With MACE-MPA-0 (machine-learned potential), we obtain for KAg₂SbSe₄ (#121) ((100) plane strained biaxially by -1%) a lowest zone-center optical phonon frequency (negative if imaginary) of 26.17 1/cm.
With rev-vdW-DF2, we obtain for MgYScIn (F-43m) a mean atomic volume of 24 A^3/atom.
With PET-OMat-S (machine-learned potential), we obtain for LiAg₂SbS₄ (#82) (uniaxial strain ε = -1% along [110]) a mean atomic volume of 24 A^3/atom.
Calculations on SrIrF6 (R-3) with SevenNet-l3i5 (machine-learned potential) yield an elastic stiffness c44 of 15.24 GPa, an isotropic Poisson ratio (VRH) of 0.136, a longitudinal sound velocity v_l (polycrystalline) of 2.501 km/s, a polycrystalline shear wave velocity of 1.624 km/s and a Debye temperature (elastic) of 195.3 K.
Calculations on TiMnCoGe (F-43m) with WC yield a formation energy of -0.5 eV per atom.
With PET-OMat-S (machine-learned potential), we obtain for Cu₂ZnI₄ (#111) (remark: without LO-TO splitting) a highest phonon wavenumber at q = 0 (without LO–TO splitting) of 164 1/cm.
With r²SCAN, we obtain for MgGaAlSeS₂Te (#1) ((001) biaxial strain, ε_∥ = +1.6%, ε_⊥ = 0) a low-frequency dielectric constant of 8.
Calculations on SiH3I (Pmn21) (at 1.5 GPa) with rVV10 yield a lowest zone-center optical phonon frequency (negative if imaginary) of 47.03 1/cm.